Relaxed structures from a DFT study of B on Ga's site at the Sb core of the 30° Shockley partial in GaSb (F-43m)

They can include metastable forms and reference structures, such as a clean host or a free molecule. Learned potentials proposed many of the starting structures, and made any amorphous part.

The defect in the dipole's cell (BGa287Sb288, charge -2), relaxed in r2SCAN:
576
Lattice="23.1983 -21.2788 1.0439 21.9976 21.2788 -0.9209 0 0 17.3492" pbc="T T T"
Sb 13.52 10.179 -0.387
Ga 31.138 11.134 -0.317
Sb 18.601 6.626 -0.187
Sb 26.15 6.647 -0.161
Ga 21.111 7.508 -0.153
Ga 28.647 7.545 -0.222
Sb 21.09 10.166 -0.169
Sb 28.641 10.209 -0.228
Ga 23.596 11.047 -0.165
Ga 16.044 11.056 -0.241
Sb 16.077 13.722 -0.215
Ga 26.112 14.585 -0.163
Sb 23.718 3.094 -0.068
Ga 18.662 3.968 -0.107
Ga 26.211 3.989 -0.101
Sb 23.61 13.703 -0.129
Ga 18.6 14.6 -0.139
Sb 26.125 17.24 -0.082
Sb 18.662 17.259 -0.048
Ga 21.183 18.156 -0.022
Sb 21.344 -0.447 0.082
Ga 16.439 0.417 0.076
Ga 23.833 0.439 0.057
Sb 19.003 -3.987 0.235
Sb 13.998 -0.546 0.176
Ga 13.992 -3.225 0.322
Ga 29.064 -3.096 0.26
Sb 34.23 -3.873 0.43
B 11.601 -6.763 0.516
Ga 34.212 -6.559 0.536
Sb 11.608 -4.445 0.511
Sb 9.357 -7.493 0.615
Ga 6.614 -3.14 0.778
Ga 36.774 -3.035 0.938
Sb 6.652 -0.468 0.935
Ga 4.218 0.476 1.043
Sb 44.596 -0.457 1.178
Ga 42.12 0.45 1.243
Sb 4.561 3.115 1.283
Sb 36.937 -0.385 1.406
Ga 7.124 3.964 1.35
Sb 7.183 6.631 1.466
Ga 37.31 4.065 1.621
Sb 37.348 6.705 1.659
Ga 9.718 7.497 1.685
Sb 12.363 3.019 1.841
Sb 34.828 3.224 1.823
Ga 32.359 7.564 1.796
Sb 32.342 10.202 1.825
Ga 12.257 11.099 1.755
Sb 14.809 6.625 1.87
Sb 29.886 6.641 1.935
Sb 17.315 10.174 1.94
Ga 27.355 11.048 1.946
Sb 10.388 -0.742 2.012
Ga 14.861 3.962 1.975
Ga 29.946 3.985 2.002
Sb 22.379 6.629 2.022
Ga 17.325 7.513 1.967
Ga 24.88 7.511 2.008
Sb 24.856 10.165 1.995
Ga 19.829 11.055 1.998
Sb 19.85 13.714 2.033
Sb 27.4 13.694 1.958
Ga 22.362 14.597 2.05
Sb 32.519 -0.432 2.123
Sb 19.946 3.091 2.083
Sb 27.464 3.092 2.068
Ga 22.446 3.975 2.089
Sb 22.406 17.254 2.139
Ga 24.911 18.151 2.114
Sb 25.132 -0.454 2.214
Ga 27.623 0.437 2.167
Ga 22.758 -17.266 2.336
Sb 17.61 -0.451 2.304
Ga 12.738 0.416 2.287
Ga 20.096 0.443 2.253
Sb 20.256 -18.164 2.375
Sb 22.829 -14.61 2.423
Ga 25.341 -13.727 2.431
Ga 22.824 -6.641 2.44
Sb 22.769 -3.987 2.373
Ga 17.75 -3.101 2.403
Ga 25.271 -3.107 2.374
Ga 17.844 -13.703 2.492
Sb 17.847 -11.055 2.521
Sb 25.366 -11.069 2.464
Ga 20.346 -10.175 2.469
Ga 27.883 -10.191 2.511
Sb 12.701 -7.488 2.45
Sb 20.32 -7.523 2.459
Sb 27.875 -7.53 2.487
Ga 15.243 -6.66 2.497
Sb 15.27 -4.012 2.496
Sb 30.352 -3.978 2.471
Ga 32.862 -3.05 2.529
Ga 12.817 -10.149 2.607
Ga 30.392 -6.638 2.57
Ga 10.353 -3.339 2.597
Sb 32.943 -11.1 2.677
Sb 35.481 -7.499 2.739
Ga 34.809 0.71 2.657
Ga 7.918 -6.716 2.773
Sb 7.845 -4.081 2.892
Ga 38.013 -6.649 2.986
Ga 8.125 0.418 2.991
Sb 38.069 -3.987 3.078
Ga 40.615 -3.121 3.175
Sb 3.05 -0.461 3.216
Ga 0.576 0.456 3.282
Sb 40.888 -0.465 3.398
Ga 38.421 0.403 3.503
Sb 8.435 3.045 3.502
Sb 38.532 3.095 3.732
Ga 36.093 7.609 3.827
Ga 10.997 3.871 3.937
Sb 10.995 6.566 3.885
Ga 33.624 4.177 3.983
Sb 33.586 6.786 3.978
Ga 13.512 7.498 4.013
Sb 13.521 10.179 3.951
Ga 31.095 11.058 4.019
Ga 28.634 7.521 4.112
Sb 28.601 10.171 4.107
Ga 16.041 11.063 4.097
Sb 16.067 13.731 4.126
Ga 26.15 14.594 4.15
Sb 16.154 3.089 4.187
Sb 31.207 3.098 4.153
Ga 18.667 3.973 4.234
Ga 26.204 3.972 4.234
Sb 18.601 6.63 4.152
Sb 26.142 6.627 4.173
Ga 21.111 7.512 4.184
Sb 21.095 10.17 4.165
Ga 23.603 11.054 4.167
Sb 23.636 13.711 4.195
Ga 18.59 14.602 4.205
Sb 26.163 17.253 4.249
Ga 31.276 0.415 4.302
Sb 23.715 3.087 4.265
Sb 18.642 17.261 4.304
Ga 21.161 18.155 4.323
Sb 21.392 -0.453 4.405
Sb 28.806 -0.453 4.389
Ga 16.293 0.445 4.445
Ga 23.878 0.435 4.378
Sb 23.99 -18.161 4.497
Ga 26.513 -17.267 4.506
Ga 21.504 -3.105 4.533
Ga 19.015 -17.267 4.564
Sb 19.077 -14.609 4.641
Sb 26.592 -14.61 4.602
Ga 21.578 -13.722 4.601
Sb 21.593 -11.065 4.635
Ga 24.101 -10.184 4.63
Sb 24.082 -7.528 4.617
Ga 26.595 -6.652 4.642
Ga 19.03 -6.643 4.611
Sb 19.01 -3.992 4.567
Sb 26.542 -3.996 4.565
Ga 29.048 -3.099 4.605
Sb 13.797 -0.485 4.568
Ga 29.121 -13.735 4.668
Sb 29.156 -11.068 4.692
Ga 16.591 -10.172 4.696
Sb 16.523 -7.529 4.664
Ga 14.009 -3.128 4.663
Sb 14.089 -11.025 4.758
Ga 31.683 -10.18 4.82
Sb 31.698 -7.501 4.763
Ga 11.55 -6.655 4.77
Sb 34.249 -3.876 4.764
Ga 34.22 -6.561 4.87
Sb 11.524 -3.992 4.867
Sb 9.081 -7.575 4.971
Ga 6.67 -3.146 5.107
Sb 6.918 -0.484 5.211
Ga 34.899 0.705 5.171
Ga 36.816 -3.076 5.254
Ga 4.418 0.451 5.331
Sb 44.508 -0.456 5.551
Ga 42.031 0.454 5.632
Sb 4.587 3.107 5.61
Sb 37.185 -0.454 5.69
Ga 7.133 3.965 5.666
Sb 7.193 6.633 5.789
Ga 37.332 4.088 5.908
Sb 37.346 6.731 5.977
Ga 9.726 7.497 6.016
Sb 34.871 3.205 6.071
Ga 12.257 11.1 6.092
Sb 12.328 3.023 6.199
Sb 14.801 6.621 6.214
Ga 32.349 7.58 6.182
Sb 32.338 10.214 6.184
Ga 14.845 3.953 6.323
Ga 29.936 3.987 6.302
Sb 29.878 6.641 6.275
Ga 17.32 7.51 6.305
Ga 24.877 7.504 6.342
Sb 17.315 10.173 6.274
Sb 24.845 10.157 6.333
Ga 27.342 11.033 6.29
Ga 19.831 11.051 6.332
Sb 27.335 13.682 6.326
Sb 32.744 -0.374 6.402
Sb 19.952 3.092 6.418
Sb 27.455 3.089 6.409
Ga 22.449 3.972 6.426
Sb 22.377 6.626 6.358
Sb 19.861 13.71 6.361
Ga 22.375 14.597 6.374
Ga 24.922 18.157 6.437
Ga 20.123 0.443 6.55
Sb 22.417 17.255 6.464
Sb 17.643 -0.454 6.575
Sb 25.095 -0.459 6.581
Ga 27.573 0.435 6.55
Sb 20.238 -18.16 6.719
Ga 22.747 -17.263 6.679
Sb 22.76 -3.991 6.715
Ga 17.752 -3.106 6.729
Ga 25.263 -3.111 6.715
Sb 22.82 -14.607 6.763
Ga 17.845 -13.695 6.823
Ga 25.333 -13.718 6.771
Sb 25.364 -11.061 6.802
Ga 20.34 -10.17 6.807
Ga 27.885 -10.183 6.85
Sb 20.295 -7.519 6.788
Sb 27.882 -7.52 6.825
Ga 22.805 -6.644 6.775
Sb 15.274 -4.015 6.816
Sb 30.376 -3.955 6.802
Ga 12.578 0.429 6.79
Sb 17.841 -11.048 6.856
Sb 12.825 -7.572 6.927
Ga 15.308 -6.665 6.865
Ga 30.404 -6.621 6.904
Ga 32.891 -3.01 6.85
Sb 32.945 -11.101 7.013
Ga 12.844 -10.207 6.958
Sb 35.477 -7.498 7.081
Ga 10.306 -3.255 7.144
Ga 7.826 -6.725 7.167
Ga 38.008 -6.646 7.338
Sb 7.82 -4.088 7.262
Sb 38.049 -3.982 7.445
Ga 40.588 -3.107 7.526
Sb 3.107 -0.453 7.474
Ga 7.935 0.476 7.5
Ga 0.631 0.456 7.558
Sb 10.293 -0.666 7.763
Sb 40.762 -0.44 7.795
Ga 38.276 0.505 7.941
Sb 8.388 3.087 7.86
Sb 38.496 3.17 8.081
Sb 10.986 6.578 8.228
Ga 36.101 7.582 8.181
Ga 10.973 3.889 8.291
Ga 33.637 4.014 8.294
Sb 33.622 6.671 8.303
Sb 13.523 10.183 8.287
Ga 13.507 7.505 8.353
Sb 28.593 10.156 8.448
Ga 16.047 11.058 8.433
Ga 31.074 11.066 8.361
Ga 31.404 0.481 8.548
Sb 16.174 3.088 8.521
Sb 31.173 3.124 8.48
Sb 18.607 6.638 8.488
Sb 26.129 6.624 8.514
Ga 21.115 7.514 8.521
Ga 28.622 7.505 8.453
Sb 21.091 10.17 8.506
Ga 23.596 11.048 8.509
Sb 16.084 13.724 8.459
Sb 23.601 13.704 8.544
Ga 18.609 14.602 8.536
Ga 26.099 14.589 8.51
Sb 23.71 3.084 8.606
Ga 18.674 3.983 8.568
Ga 26.201 3.972 8.574
Sb 26.124 17.244 8.592
Sb 18.663 17.261 8.625
Sb 28.911 -0.446 8.687
Ga 23.828 0.431 8.732
Ga 21.184 18.156 8.652
Sb 24.002 -18.161 8.824
Ga 26.523 -17.267 8.831
Sb 21.339 -0.452 8.757
Ga 16.46 0.451 8.751
Ga 19.008 -17.258 8.91
Sb 26.597 -14.609 8.929
Ga 21.57 -13.718 8.941
Sb 18.998 -3.989 8.91
Sb 26.551 -3.989 8.899
Ga 21.492 -3.103 8.873
Ga 29.063 -3.097 8.935
Sb 14.019 -0.484 8.851
Sb 19.066 -14.6 8.982
Ga 29.127 -13.742 8.998
Sb 21.59 -11.061 8.972
Sb 29.158 -11.073 9.026
Ga 16.585 -10.18 9.041
Ga 24.1 -10.181 8.969
Sb 16.551 -7.531 9.038
Sb 24.074 -7.525 8.952
Ga 19.047 -6.642 8.97
Ga 26.593 -6.647 8.976
Ga 14.04 -3.142 8.997
Sb 14.086 -11.05 9.133
Sb 31.694 -7.501 9.1
Sb 34.231 -3.872 9.104
Ga 31.682 -10.18 9.156
Ga 11.611 -6.82 9.184
Ga 34.213 -6.558 9.21
Sb 11.628 -4.209 9.189
Sb 9.083 -7.583 9.311
Ga 6.611 -3.131 9.449
Ga 36.774 -3.033 9.611
Sb 6.648 -0.458 9.609
Ga 4.212 0.477 9.717
Sb 44.597 -0.457 9.852
Ga 42.122 0.451 9.917
Sb 4.557 3.117 9.957
Ga 7.112 3.982 10.024
Sb 36.938 -0.383 10.079
Sb 7.18 6.644 10.14
Ga 37.305 4.082 10.301
Sb 37.336 6.727 10.346
Ga 9.718 7.501 10.362
Ga 12.259 11.101 10.43
Sb 12.366 3.038 10.52
Sb 34.827 3.226 10.497
Sb 14.812 6.634 10.547
Ga 32.357 7.568 10.472
Sb 32.34 10.206 10.501
Sb 29.885 6.636 10.61
Ga 17.329 7.518 10.643
Sb 17.317 10.179 10.616
Ga 27.343 11.038 10.627
Sb 10.366 -0.673 10.692
Sb 27.462 3.088 10.744
Ga 14.865 3.974 10.652
Ga 29.945 3.981 10.678
Sb 22.374 6.626 10.699
Ga 24.874 7.506 10.685
Sb 24.845 10.159 10.673
Ga 19.832 11.057 10.674
Sb 19.857 13.716 10.711
Sb 27.34 13.688 10.659
Ga 22.371 14.598 10.734
Sb 32.52 -0.431 10.797
Ga 27.621 0.434 10.842
Sb 19.945 3.091 10.759
Ga 22.444 3.972 10.765
Sb 22.406 17.255 10.815
Ga 24.911 18.151 10.79
Sb 25.13 -0.456 10.89
Ga 20.097 0.443 10.929
Sb 20.255 -18.162 11.048
Ga 22.758 -17.265 11.009
Sb 22.765 -3.989 11.048
Ga 25.269 -3.109 11.049
Sb 17.611 -0.45 10.978
Ga 12.738 0.439 10.968
Sb 22.827 -14.609 11.095
Ga 25.34 -13.726 11.105
Sb 25.364 -11.068 11.137
Ga 20.339 -10.171 11.147
Sb 20.299 -7.52 11.145
Ga 22.809 -6.643 11.119
Sb 30.352 -3.977 11.145
Ga 17.748 -3.102 11.081
Ga 17.837 -13.698 11.171
Sb 17.839 -11.05 11.201
Ga 27.882 -10.192 11.185
Sb 27.873 -7.531 11.159
Ga 15.302 -6.663 11.227
Ga 30.391 -6.638 11.243
Sb 15.27 -4.012 11.173
Ga 32.862 -3.049 11.203
Ga 12.844 -10.205 11.342
Ga 10.337 -3.26 11.298
Ga 34.81 0.711 11.331
Sb 32.945 -11.097 11.351
Sb 12.821 -7.568 11.412
Sb 35.484 -7.497 11.413
Ga 7.831 -6.714 11.494
Sb 7.844 -4.075 11.561
Ga 38.017 -6.648 11.66
Ga 8.104 0.454 11.668
Sb 38.071 -3.986 11.751
Ga 40.617 -3.121 11.85
Sb 3.052 -0.461 11.893
Ga 0.578 0.455 11.957
Sb 40.89 -0.464 12.072
Ga 38.423 0.403 12.175
Sb 8.424 3.07 12.178
Sb 38.533 3.095 12.402
Ga 36.093 7.609 12.542
Ga 10.992 3.875 12.618
Sb 10.994 6.569 12.561
Sb 13.521 10.18 12.626
Ga 33.624 4.176 12.658
Sb 33.586 6.784 12.653
Ga 13.511 7.5 12.69
Ga 31.093 11.056 12.697
Sb 31.207 3.097 12.83
Sb 18.601 6.631 12.829
Sb 26.141 6.626 12.849
Ga 28.633 7.52 12.785
Sb 21.095 10.17 12.844
Sb 28.6 10.169 12.784
Ga 16.041 11.064 12.773
Ga 23.602 11.054 12.849
Sb 16.067 13.732 12.802
Sb 16.154 3.089 12.863
Sb 23.714 3.086 12.941
Ga 18.666 3.973 12.91
Ga 26.203 3.971 12.909
Ga 21.111 7.512 12.861
Sb 23.637 13.711 12.89
Ga 18.591 14.602 12.882
Ga 26.152 14.595 12.867
Sb 26.162 17.254 12.927
Ga 31.276 0.414 12.977
Sb 18.644 17.26 12.978
Ga 21.162 18.155 12.999
Sb 21.392 -0.453 13.082
Sb 28.806 -0.453 13.065
Ga 16.292 0.444 13.118
Ga 23.878 0.435 13.054
Sb 23.989 -18.162 13.17
Ga 19.016 -17.267 13.238
Ga 26.512 -17.266 13.181
Sb 19.011 -3.993 13.245
Sb 26.542 -3.997 13.239
Ga 21.505 -3.105 13.209
Sb 13.797 -0.487 13.242
Sb 19.077 -14.609 13.315
Sb 26.592 -14.609 13.276
Ga 21.578 -13.722 13.275
Ga 29.12 -13.734 13.347
Sb 21.593 -11.065 13.308
Ga 24.102 -10.185 13.305
Sb 24.083 -7.528 13.289
Ga 26.597 -6.653 13.315
Ga 19.032 -6.644 13.324
Ga 14.01 -3.129 13.341
Ga 29.049 -3.099 13.28
Sb 29.157 -11.067 13.367
Ga 16.59 -10.17 13.384
Sb 16.524 -7.527 13.41
Sb 31.699 -7.501 13.435
Sb 34.25 -3.876 13.438
Sb 14.09 -11.026 13.509
Ga 31.683 -10.179 13.494
Ga 34.221 -6.561 13.543
Sb 11.523 -3.988 13.543
Sb 9.075 -7.577 13.646
Ga 11.546 -6.651 13.614
Ga 6.669 -3.143 13.772
Ga 34.899 0.703 13.845
Ga 36.817 -3.077 13.928
Sb 6.919 -0.483 13.885
Ga 4.419 0.451 14.011
Sb 44.51 -0.456 14.226
Ga 42.032 0.452 14.307
Sb 4.587 3.108 14.286
Sb 37.186 -0.455 14.362
Ga 7.133 3.965 14.351
Sb 7.192 6.633 14.47
Ga 37.338 4.069 14.587
Sb 34.872 3.202 14.746
Sb 37.359 6.707 14.663
Ga 9.725 7.497 14.693
Ga 12.257 11.1 14.768
Sb 12.324 3.003 14.874
Sb 14.797 6.612 14.889
Sb 29.879 6.645 14.95
Ga 32.35 7.573 14.856
Sb 17.313 10.169 14.95
Sb 32.34 10.207 14.859
Ga 14.838 3.942 14.999
Ga 29.935 3.989 14.978
Sb 22.381 6.628 15.034
Ga 17.316 7.505 14.981
Ga 24.882 7.508 15.019
Sb 24.853 10.161 15.012
Ga 19.828 11.049 15.009
Ga 27.352 11.039 14.97
Sb 19.856 13.709 15.041
Sb 27.39 13.685 15.028
Sb 32.745 -0.376 15.077
Sb 19.952 3.09 15.094
Sb 27.456 3.091 15.084
Ga 22.449 3.974 15.102
Ga 22.368 14.596 15.059
Sb 22.417 17.254 15.141
Ga 24.923 18.158 15.115
Sb 17.641 -0.459 15.248
Ga 20.122 0.442 15.226
Ga 27.574 0.437 15.226
Sb 25.097 -0.457 15.256
Sb 20.24 -18.162 15.392
Ga 22.748 -17.265 15.353
Sb 22.823 -14.608 15.436
Ga 25.336 -13.719 15.445
Sb 22.765 -3.99 15.391
Ga 17.754 -3.108 15.406
Ga 25.266 -3.109 15.39
Ga 17.852 -13.699 15.5
Sb 17.849 -11.052 15.536
Sb 25.367 -11.062 15.475
Ga 20.347 -10.175 15.485
Ga 27.887 -10.183 15.526
Sb 20.32 -7.523 15.475
Sb 27.886 -7.521 15.498
Ga 22.823 -6.643 15.454
Sb 15.274 -4.021 15.493
Sb 30.377 -3.956 15.476
Ga 32.892 -3.012 15.525
Ga 12.574 0.404 15.47
Ga 15.234 -6.665 15.599
Ga 30.406 -6.622 15.577
Sb 32.945 -11.101 15.688
Ga 12.816 -10.145 15.692
Sb 35.475 -7.498 15.755
Ga 10.318 -3.334 15.842
Sb 12.693 -7.488 15.892
Ga 7.902 -6.724 15.877
Sb 7.811 -4.091 15.931
Ga 38.005 -6.646 16.012
Sb 38.048 -3.982 16.12
Ga 40.589 -3.111 16.201
Sb 3.107 -0.453 16.152
Ga 7.958 0.44 16.177
Ga 0.631 0.457 16.235
Sb 10.309 -0.737 16.445
Sb 40.765 -0.446 16.469
Sb 8.397 3.061 16.533
Ga 38.278 0.493 16.615
Sb 38.504 3.152 16.756
Sb 10.985 6.571 16.902
Ga 36.106 7.566 16.854
Ga 10.975 3.881 16.964
Ga 33.638 4.01 16.969
Sb 33.623 6.666 16.977
Ga 13.505 7.5 17.027
Ga 31.405 0.481 17.222
Sb 16.161 3.061 17.195
Sb 31.173 3.124 17.154
Sb 28.913 -0.445 17.362
Sb 24.002 -18.161 17.5
Ga 26.524 -17.268 17.508
Ga 21.497 -3.099 17.548
Ga 19.012 -17.264 17.584
Sb 26.598 -14.611 17.605
Ga 21.577 -13.722 17.616
Sb 21.599 -11.066 17.647
Ga 24.106 -10.182 17.644
Sb 24.091 -7.525 17.627
Ga 19.061 -6.64 17.643
Sb 26.553 -3.988 17.574
Sb 19.074 -14.607 17.657
Ga 29.128 -13.744 17.678
Sb 29.158 -11.075 17.703
Ga 16.588 -10.181 17.715
Sb 16.566 -7.532 17.711
Ga 26.604 -6.645 17.652
Sb 14.093 -11.066 17.806
Ga 31.682 -10.181 17.831
Sb 31.693 -7.501 17.775
